First-principles data

| crystal | space group | method | real permittivity ε′ at 633 nm | imaginary part of the dielectric function at 633 nm |
|---|---|---|---|---|
| LaCoSn₃ | I4mm | r²SCAN | -1.4 | 24 |
| ScMgZr | P4/nmm | r²SCAN | -8.3 | 19 |
| Hf₅VSb₂ | I4/mcm | r²SCAN | 2.4 | 22 |
| Lu | P63/mmc | r²SCAN | 3.6 | 17 |